With transition-state theory on optB88-vdW//r2SCAN+rVV10, we obtain for the reaction O-[C8H11O2Si]* + Ru(EtCp)2 → O-Ru(EtCp)* + [C8H11O2Si]EtCp (Ru(EtCp)2 = bis(ethylcyclopentadienyl)ruthenium) at a full inhibitor layer of trimethoxy(phenyl)silane (bound by SiPh(OMe)3 + H* → SiC8H11O2* + CH4O; 2.1 per nm²) on amorphous SiO2 with 4.1 OH per nm² (1.45 nm² cell, gas at 10 Pa) (remark: not checked against measurements; a higher saddle may lie on the way; from a constrained structure, not a true saddle; one patch of a glass that a learned potential made; the separated products may be too high; the slab has a lower form; with estimated vibrations) a common logarithm of the net per-site reaction rate in s⁻¹ at 150 °C, competition from other reactions ignored of -38.1, a common logarithm of the net per-site reaction rate in s⁻¹ at 250 °C, competition from other reactions ignored of -31.4 and a common logarithm of the net per-site reaction rate in s⁻¹ at 350 °C, competition from other reactions ignored of -26.9.